DFT results

With PBEsol, we obtain for CoPt (Pm-3m, No. 221) (remark: doubtful: the cell is unstable against strain in DFT) an elastic constant C11 of 128.2 GPa, an elastic constant C12 of 297.4 GPa and an elastic constant C44 of 142.3 GPa. Calculations on Ca3MnReO7 (I4mm) with PBEsol yield a volume of 12 Å³ per atom.